Calculated properties

With r2SCAN, we obtain for the (110) surface plane of tetragonal La$_{2}$PAs [P4/mmm] (9.1 Å thick layer) a specific surface energy of 0.65 J/m2.

Calculations on the (001) surface plane of tetragonal Ir$_{2}$Ni [I4/mmm] (21.6 Å thick layer) with vdW-DF-C09 (remark: doubtful: it includes the strain energy of another functional's geometry) yield a specific surface energy of 3.90 J/m2.

With PET-OMat-S (machine-learned potential), we obtain for the (110) surface plane of monoclinic Hf$_{3}$Se$_{4}$ [C2/m] (13.7 Å thick layer) a specific surface energy of 0.69 J/m2.

With SevenNet-0 (machine-learned potential), we obtain for the (100) surface of Rb3O4F [I4/mmm] (4.0 Å film) a specific surface energy of 0.24 J/m2.

With LDA, we obtain for the (100) surface of GeSc2Te4 [I-4m2] (5.8 Å film) (remark: doubtful: it includes the strain energy of another functional's geometry) a specific surface energy of 0.34 J/m2.

Calculations on the (100) surface plane of triclinic Sc$_{3}$AuO$_{6}$ [P$\bar{1}$] (9.6 Å thick layer) with r2SCAN yield a specific surface energy of 1.50 J/m2.

Calculations on the (11$\bar{2}$0) surface plane of hexagonal Zr$_{2}$SbP [P6$_{3}$/mmc] (3.8 Å thick layer) with PBEsol yield a specific surface energy of 1.40 J/m2.

With PBEsol, we obtain for the (11$\bar{2}$0) surface plane of hexagonal Ti$_{2}$PdN [P6$_{3}$/mmc] (7.4 Å thick layer) a specific surface energy of 2.30 J/m2.